DFT (r2SCAN) run on SrHfO3 (Cmcm) finished: volume = 14 Å³/atom
revPBE run on AlTaNbMo3 (Cmm2) (remark: doubtful: it includes the strain energy of another functional's geometry) finished: formation energy = -0.1 eV/atom